Simulation summary

compound; space group; system; theory; absorption coefficient at 589 nm [per μm]; limiting solar efficiency of a film 500 nm thick [%]; electronic permittivity by independent particles; Abbe number
Ba8LaCr7F40 (barium lanthanum chromium fluoride); P1; gap: own, wavelength: 589, thickness: 500; r2SCAN+U with independent particles and r2SCAN+U's gap; 0.00; 0.0; 2.62; 51.4